Calculated properties

Pd2Sr2Ba [Cmc21]; vdW-DF-C09; density of states within about 0.2 eV of the Fermi level: 0.462 states/eV per atom